{"compound": "Ca9In3O2", "space_group": "No. 164", "method": "DFT-r2SCAN", "atomic volume [A^3/atom]": 26}
{"compound": "Cu3In3Se2S4", "space_group": "No. 115", "system": "temperature: 300", "method": "DFT-r2SCAN", "lattice thermal conductivity along the most conductive direction at 300 K (BTE, r2SCAN) [W m-1 K-1]": 7.72, "Tr(κ_L)/3 of the isotopically pure material at 300 K (BTE, r2SCAN functional) [W m-1 K-1]": 7.05, "4-phonon to total scattering rate ratio τ_4ph⁻¹/τ_tot⁻¹ for heat-carrying modes at 300 K (r2SCAN) [%]": 21, "phonon mean free path at which the normalized cumulative κ_L reaches 0.5 (BTE with r2SCAN, T = 300 K) [nm]": 219.4, "lattice thermal conductivity along the a axis at 300 K from the Boltzmann transport equation with r2SCAN [W m-1 K-1]": 7.72, "κ_L along b at 300 K (r2SCAN, phonon BTE) [W m-1 K-1]": 7.72}
{"compound": "Rh2Ir", "space_group": "No. 194", "method": "r2SCAN, for the best-conducting or the mean polarisation", "lowest plasmon energy for the most conductive or the average polarisation [eV]": 8.99}
{"compound": "Bi2OF4", "space_group": "No. 11", "method": "the Bethe-Salpeter equation for an X-ray absorption spectrum (on r2SCAN's bands)", "BSE absorption cross-section at the first O K-edge peak [Mb]": 2.28}
{"compound": "GaSi2Se", "space_group": "No. 164", "method": "r2SCAN+rVV10", "atomic volume [A^3/atom]": 22}
{"compound": "Co3P", "space_group": "No. 62", "method": "DFT-r2SCAN", "largest atom-resolved magnetic moment [μB]": 1.37, "μ_0M_s [T]": 0.95, "absolute DOS spin polarization at E_F [%]": 31, "energy advantage of parallel spin alignment over the best alternative arrangement [meV per magnetic atom]": 29}
{"compound": "Mg2ZnN2", "space_group": "I4/mmm", "system": "temperature: 300, grain: 20", "method": "Boltzmann equation in PET-MAD, on a structure that the potential relaxed and DFT didn't", "average lattice thermal conductivity at 300 K for a grain size of 20 nm (BTE, machine-learning potential) [W m-1 K-1]": 11.21}
{"compound": "Y2TeSe2", "space_group": "No. 71", "method": "HSE06+D3", "total magnetic moment per atom [μB/atom]": 0.0}
{"compound": "LuCuO2", "space_group": "No. 62", "system": "(1 0 1) surface", "method": "DFT-r2SCAN", "specific surface energy [J/m2]": 1.0}
{"compound": "Ba6PtTi2O11", "space_group": "Immm", "method": "r2SCAN+rVV10", "total magnetic moment per atom [μB/atom]": 0.0}
{"compound": "Si8BC8P", "space_group": "No. 156", "method": "HSE06 with spin-orbit coupling where it matters, at 300 K", "m*_DOS,h (HSE06) [m0]": 1.00}
{"compound": "CoN", "space_group": "No. 216", "method": "r2SCAN+rVV10", "incompressibility [GPa]": 206}
{"compound": "ScHfTiN3", "space_group": "No. 44", "system": "spin-orbit: if heavy", "method": "the Boltzmann equation for a metal (on r2SCAN's electron-phonon coupling, with PBEsol's spin-orbit correction)", "phonon-limited electrical resistivity at 300 K (r2SCAN, including any spin-orbit correction) [μΩ cm]": 19.27, "minimum over directions of the phonon-limited resistivity ρ at 300 K (r2SCAN, with SOC correction if any) [μΩ cm]": 16.85, "resistivity anisotropy ρ_max/ρ_min (r2SCAN, with any spin-orbit correction)": 1.38, "electron λ_mfp (300 K, r2SCAN, any SOC correction applied) [nm]": 5.0, "r2SCAN Drude scattering time τ of electrons at 300 K, including any SOC correction [fs]": 6.6, "r2SCAN square-wire resistivity ρ (w = 8 nm, T = 300 K, any SOC correction included) [μΩ cm]": 25.6}
{"compound": "AgGa2Si2AsP4", "space_group": "No. 4", "method": "DFT-r2SCAN", "mass per unit volume [g cm⁻³]": 4.13, "energy relative to competing phases [meV per atom]": 4, "cohesive energy [eV atom⁻¹]": 3.72}
{"compound": "SrTa2Si4O14", "space_group": "No. 4", "method": "DFT-r2SCAN", "enthalpy of formation [eV atom⁻¹]": -3.1}
{"compound": "R-phase BiFeO3", "method": "PBEsol+U", "maximum electromechanical coupling coefficient k_t² [%]": 22.3, "d_33,max [pC/N]": 48.0, "maximum longitudinal piezoelectric stress coefficient [C/m2]": 4.01, "max. clamped-film piezoelectric constant e31,f [C/m2]": 3.61, "highest longitudinal piezoelectric g constant [mV m/N]": 82.3, "highest thin-film figure of merit for energy harvesting (e31,f²/ε) [GPa]": 20.9}